{"compound": "tetragonal ZrPtZn5", "space_group": "P4/mmm", "method": "r²SCAN", "distance between the nearest platinum and zinc atoms [angstrom]": 2.54, "Zn–Zn nearest-neighbor distance [angstrom]": 2.72, "distance between the nearest zirconium and zinc atoms [angstrom]": 2.80}
{"compound": "rhombohedral potassium hexafluoroaurate", "space_group": "R-3m", "method": "r²SCAN", "elastic stiffness C11 [GPa]": 36.0, "elastic stiffness C12 [GPa]": 18.3, "elastic stiffness C13 [GPa]": 9.7, "elastic stiffness C33 [GPa]": 48.1, "elastic stiffness C44 [GPa]": 7.6, "elastic stiffness C14 [GPa]": 0.2}